| formula | symmetry | system | method | calculated band gap [eV] |
|---|---|---|---|---|
| hexagonal WRu5 | P-62m, #189 | (10-10) surface, slab thickness = 12.2 Å | DFT-r2SCAN | 0.00 |
| monoclinic TiTaO4 | P2/c, #13 | (001) surface, slab thickness = 5.0 Å | PBEsol+DMFT | 0.00 |